Calculated properties

*ScI3 + *AlCl2 → *AlCl2I + *ScI2 on the mixed Al/Sc-terminated Al3Sc(111) surface | harmonic transition-state theory on RPBE//rev-vdW-DF2 (remark: the barrier may be too low, as DFT didn't follow the whole path) | log10 of the reverse reaction rate per site in s⁻¹ at unit coverages and 300 °C: 13.1
the gas-phase ion-pair formation e⁻ + SiCl2(NMe2)2 → SiCl2(NMe2)⁺ + NMe2⁻ + e⁻ | r2SCAN-D4//ωB97X-D3(BJ) (remark: not checked against measurements) | 0 K thermochemical threshold energy: 10.14 eV
cleavage of the ZnCl–GeH3 bond in gas-phase Zn(GeH3)Cl | r2SCAN-D4//ωB97X-D3(BJ) (remark: not checked against measurements) | BDE at 0 K: 2.88 eV
SiGe (F-43m) with Al replacing 3.7% of the Si atoms (8.7×10²⁰ cm⁻³), ordered alloy, periodically repeated neutral dopants, lattice constants fixed at the undoped r2SCAN values, no SOC | TASK on r2SCAN geometries (remark: not checked against measurements) | valence-band shift ΔEv relative to the undoped crystal, aligned at the host cores: 0.135 eV | retained spectral weight at the valence band maximum (VBM): 94 % | Al contribution to the valence band maximum: 2.5 % | doping-induced conduction band edge shift (aligned at the host cores): 0.067 eV | remaining spectral weight at the bottom of the conduction band: 98 % | Al character at the bottom of the conduction band: 0.9 %